DFT results

We ran r²SCAN on Mg2CdZnO4 (P3m1) (-1.2% biaxial strain in the (0001) plane) and found that its mean electron mass is 0.31 m_e. We ran r²SCAN on davemaoite (calcium metasilicate) (Pm-3m) (biaxially strained by -2.25% in the (001) plane) and found that its mean electron mass is 0.40 m_e. We ran HSE06 on C₄H₁₂F₄O₂S₂Pb₂ (P-1) (at 4.5 GPa) (remark: doubtful) and found that its mean electron mass is 1.63 m_e. When Cs₂ScI₅ (P4/mmm) (uniaxial [001] strain of -1.5%) is calculated with MS-PBEl, the mean electron mass is 2.90 m_e. When NaBaAgHfS4 (I-4) is calculated with SCAN+rVV10, the mean electron mass is 1.05 m_e. We ran MVS on Ca₃STe₂ (P-3m1) and found that its mean electron mass is 0.38 m_e. When MgZrCoIn (F-43m) (at the lattice parameters of MgZrIrIn) is calculated with optB86b-vdW, the mean electron mass is 1.28 m_e. We ran SCAN on RbIBr₂ (rubidium dibromoiodide) (R-3m) (at the lattice parameters of KIBr₂) and found that its mean electron mass is 0.71 m_e. When AgTlMnTe₂ (F222) is calculated with PBEsol (remark: doubtful), the mean electron mass is 0.41 m_e. We ran r²SCAN on In₂CN₂O₂ (P6₃/mmc) and found that its mean electron mass is 0.41 m_e. When LaClAt2 (R3m) is calculated with r²SCAN+D3(BJ) (remark: doubtful), the mean electron mass is 1.16 m_e. When Ca2CdSeO6 (Fm-3m) is calculated with r²SCAN, the mean electron mass is 0.27 m_e.